N-decorated V_O near the interface of amorphous Al2O3 on ZnO(11-20), 0.5 angstroms inside the Al2O3 (amorphous) from interface 1 by HISS (remark: one site in one model; includes a wider rearrangement of the stack; the same calculation in HSE06 missed its lab check) -> transition level above valence band of ZnO (+3/+2) 1.25 eV, transition level above valence band of ZnO (+2/+1) 1.34 eV, transition level above valence band of ZnO (+1/0) 2.17 eV